Simulation summary

compound  symmetry  functional  magnetic moment per atom [Bohr magnetons per atom]
ordered OsAl0.5In0.5O4  P-1  hybrid DFT (HSE06)  0.17